WC-type ZrSe; r2SCAN+rVV10; crystal density: 7.09 g cm⁻³; energy relative to competing phases: -154 meV atom⁻¹; cohesive energy per atom: 5.93 eV/atom; D(EF): 0.08 per eV per atom
CoNi5 [P4/mmm, #123]; r²SCAN; crystal density: 9.26 g cm⁻³; energy relative to competing phases: 7 meV atom⁻¹; cohesive energy per atom: 4.67 eV/atom; D(EF): 1.05 per eV per atom
α-copper(II) orthovanadate; r2SCAN+U+rVV10; crystal density: 4.59 g cm⁻³; energy relative to competing phases: 11 meV atom⁻¹ [experiment: density = 4.5 g/cm³ (mcbirneyite, calculated from X-ray cell)]
Y2Ge3 [Immm]; r²SCAN; crystal density: 6.01 g cm⁻³; energy relative to competing phases: 25 meV atom⁻¹; D(EF): 0.33 per eV per atom
Hf3Zr2Ni2 [C2/m, #12]; r²SCAN; crystal density: 10.33 g cm⁻³; energy relative to competing phases: 33 meV atom⁻¹; cohesive energy per atom: 5.95 eV/atom; D(EF): 0.80 per eV per atom
Mg2FeH6 (dimagnesium iron hexahydride) [Fm-3m, #225]; r²SCAN; crystal density: 2.88 g cm⁻³; energy relative to competing phases: -132 meV atom⁻¹; cohesive energy per atom: 2.78 eV/atom [experiment: density = 2.76 g/cm³]
Ruddlesden–Popper Sr3Ti2O7 [I4/mmm, #139]; r2SCAN+rVV10; crystal density: 5.09 g cm⁻³; energy relative to competing phases: -2 meV atom⁻¹; cohesive energy per atom: 6.43 eV/atom
zinc-blende magnesium selenide; r²SCAN; crystal density: 3.26 g cm⁻³; energy relative to competing phases: 5 meV atom⁻¹; cohesive energy per atom: 3.59 eV/atom [experiment: MgSe (cubic): density = 4.2 g/cm³; MgSe (phase not stated): cohesive energy = 662 kJ/mol (heats of formation)]
CaPb3Se4 [Cmmm]; r2SCAN+rVV10; crystal density: 7.17 g cm⁻³; energy relative to competing phases: 15 meV atom⁻¹; cohesive energy per atom: 3.86 eV/atom
β-lithium metatitanate [C2/c, #15]; r²SCAN; crystal density: 3.46 g cm⁻³; energy relative to competing phases: -58 meV atom⁻¹; cohesive energy per atom: 5.59 eV/atom [experiment: density = 3418 kg/m³]
SrP [P-62m, #189]; r²SCAN; crystal density: 3.46 g cm⁻³; energy relative to competing phases: -26 meV atom⁻¹; cohesive energy per atom: 3.84 eV/atom
MgCdZn2S4 [I-42m, #121]; r²SCAN; crystal density: 3.79 g cm⁻³; energy relative to competing phases: 25 meV atom⁻¹; cohesive energy per atom: 3.28 eV/atom
AgIn2AsSe2 [I-4m2]; r2SCAN+rVV10; crystal density: 5.68 g cm⁻³; energy relative to competing phases: 15 meV atom⁻¹; cohesive energy per atom: 3.26 eV/atom
Na2Zn2Si2O7 [C2221, #20]; r²SCAN; crystal density: 3.59 g cm⁻³; energy relative to competing phases: 8 meV atom⁻¹; cohesive energy per atom: 5.05 eV/atom
Mn2B3 [Cmcm, #63]; r²SCAN; crystal density: 5.79 g cm⁻³; energy relative to competing phases: 36 meV atom⁻¹; cohesive energy per atom: 5.36 eV/atom; D(EF): 0.43 per eV per atom
Rh4InAs3 [Imm2]; r²SCAN; crystal density: 9.50 g cm⁻³; energy relative to competing phases: -3 meV atom⁻¹; cohesive energy per atom: 4.64 eV/atom; D(EF): 0.24 per eV per atom
BeZnSi2P4 [I-4, #82]; r²SCAN; crystal density: 2.97 g cm⁻³; energy relative to competing phases: 10 meV atom⁻¹; cohesive energy per atom: 3.94 eV/atom
Pr4CoSn8 [Pmm2, #25]; r²SCAN; crystal density: 7.39 g cm⁻³; energy relative to competing phases: 1 meV atom⁻¹; D(EF): 0.41 per eV per atom
Cu2CoGeSe4 [I-42m, #121]; r²SCAN; crystal density: 5.59 g cm⁻³; energy relative to competing phases: 11 meV atom⁻¹; cohesive energy per atom: 3.63 eV/atom [experiment: density = 5.55 g/cm³ (tetragonal, experimental density)]
C40 VSi2 [P6422]; r²SCAN; crystal density: 4.75 g cm⁻³; energy relative to competing phases: -115 meV atom⁻¹; cohesive energy per atom: 5.13 eV/atom; D(EF): 0.52 per eV per atom [experiment: density = 4.71 g/cm³ (CrSi2 type, X-ray)]
BaIrO3 (barium iridium trioxide) [C2/c, #15]; r²SCAN; crystal density: 9.15 g cm⁻³; energy relative to competing phases: 36 meV atom⁻¹; cohesive energy per atom: 5.33 eV/atom; D(EF): 0.40 per eV per atom [experiment: density = 9.17 g/cm³ (6H, crystallographic density)]
CsCa(N3)3·H2O [P-1, #2]; r²SCAN; crystal density: 2.49 g cm⁻³; energy relative to competing phases: 206 meV atom⁻¹; cohesive energy per atom: 4.20 eV/atom
ScFeCo2 [R-3m, #166]; r²SCAN; crystal density: 6.68 g cm⁻³; energy relative to competing phases: 41 meV atom⁻¹; cohesive energy per atom: 4.76 eV/atom; D(EF): 0.66 per eV per atom
TiV2N [P4/nmm, #129]; r²SCAN; crystal density: 5.79 g cm⁻³; energy relative to competing phases: 5 meV atom⁻¹; cohesive energy per atom: 5.71 eV/atom; D(EF): 0.62 per eV per atom